TlIn$_3$AsP$_3$ (Pmm2, #25); HSE06 with spin-orbit coupling; α$_R$ (CBM, HSE06) 0.20 eV Å; VBM Rashba splitting coefficient calculated with HSE06 0.06 eV Å; overall single-axis fraction of the CBM spin texture (HSE06) 51 %; HSE06 lowest direct band gap minus fundamental band gap, both including spin–orbit coupling 0.00 eV; HSE06 overall share of valence-band-edge spins along a single axis 76 %; valley splitting Δ$_v$ of the valence band edge at the HSE06 level 0.000 meV
ZrTi$_2$Mo$_2$ (I4/mmm, #139); DFT (LDA); volume 16.3 Å³/atom
NiGaGe (F$\bar{4}$3m, #216), wavelength: 300, thickness: 10; PBEsol, for the best-conducting or the mean polarisation (remark: above a zero of ε1 at 1.71 eV that is too damped to count); lowest plasmon energy ħω_p (highest-conductivity or averaged polarization) 16.39 eV
Sc5Pt2 (C2/c); r2SCAN, from the Fermi surface; ⟨ħω_p⟩ 1.81 eV
RbNaSiO3 (P21); DFT (r2SCAN); ε(0) 7.6
Sr$_2$CdSbP (Cmc2$_1$, #36); r2SCAN+rVV10; magnetic moment 0.00 Bohr magnetons per atom
K7Li6Be6(PF6)F24 (R3); r2SCAN+rVV10; volume 16.3 Å³/atom
NbO$_2$(ClO$_2$) (P2$_1$, #4); DFT (r2SCAN); high-frequency dielectric constant 4.15
NaBiSe$_2$ (C2/c, #15); DFT (r2SCAN); magnetic moment 0.00 Bohr magnetons per atom
CsYbAuHg3 (P3m1); DFT-PBEsol; volume 30.1 Å³/atom
Ca$_3$Sc$_5$Al$_4$ (P4/mmm, #123); DFT (r2SCAN); volume 24.7 Å³/atom
LuSF (P4/nmm); hybrid DFT (HSE06); theoretical bandgap 2.35 eV